First-principles data

cubic perovskite PbSnO₃ (structure relaxed from Pmmm at 4 GPa) was studied in PBE, where its relative enthalpy ΔH vs. the Pm3̄m polymorph equals 0.00 meV atom⁻¹.
SrZrO₃ (space group P4mm, #99) (at p = 5 GPa) was studied in LDA (remark: doubtful: it includes the strain energy of another functional's geometry), where its relative enthalpy ΔH vs. the Pm3̄m polymorph equals -0.96 meV atom⁻¹.
NaTaO₃ (space group P4/mbm, #127) (at p = 8 GPa) was studied in PET-MAD-S 1.6+D3(BJ) (machine-learned potential), where its relative enthalpy ΔH vs. the Pm3̄m polymorph equals -48.07 meV atom⁻¹.
tetragonal SrSnO3 (space group I4/mcm) (at 7.5 GPa) was studied in PBEsol (remark: doubtful: it includes the strain energy of another functional's geometry), where its relative enthalpy ΔH vs. the Pm3̄m polymorph equals -42.15 meV atom⁻¹.